First-principles data

According to DFT (r2SCAN), ZnSnPAs (space group Pmm2, No. 25) has a volume of 23.8 Å³ per atom.